[r2SCAN] Sc6Ni5Pd (Cmmm): Sc 3d partial density of states at the Fermi level per eV per Sc atom = 0.55, Ni 3d partial density of states at the Fermi level per eV per Ni atom = 0.46, Pd 4d partial density of states at the Fermi level per eV per Pd atom = 0.17
[r2SCAN] CaLaCu10 (Pmmm, No. 47): Ca 3d partial density of states at the Fermi level per eV per Ca atom = 0.42, La 5d partial density of states at the Fermi level per eV per La atom = 1.16, La 4f partial density of states at the Fermi level per eV per La atom = 0.081, Cu 3d partial density of states at the Fermi level per eV per Cu atom = 0.12